First-principles data

compound & symmetry & case & functional & remark & result \\
\hline
α-cristobalite beryllium fluoride & P4$_{1}$2$_{1}$2, tetragonal & - & HSE12 & - & computed direct band gap 10.98 eV \\
(010) MgS$_{3}$Zn$_{2}$ surface & Imm2, orthorhombic & 11.6 Å film & WC & doubtful: it includes the strain energy of another functional's geometry & specific surface energy 0.50 J/m^2 \\
Ag$_{2}$S$_{3}$Si & Cmc2$_{1}$, orthorhombic & - & PET-OMat-S (machine-learned potential) & - & formation energy -0.38 eV/atom \\
(010) ordered Mg$_{0.2}$Cd$_{0.8}$Se$_{0.2}$Te$_{0.8}$ surface & Cm, monoclinic & 6.8 Å film & GGA-PBEsol & - & electron affinity χ 3.76 eV \\